[GGA-PBEsol] InGa3PSb3 in P1 (remark: doubtful: it relaxed to a cell whose proportions differ from the given one's by over 8%): transverse speed of sound in a polycrystal = 2.334 km/s, elastic Debye temperature = 255.5 K
[PET-OMAD-S (machine-learned potential)] monoclinic Zr2Ta4Mo2SiGe3 in C2, No. 5: transverse speed of sound in a polycrystal = 2.853 km/s, elastic Debye temperature = 370.9 K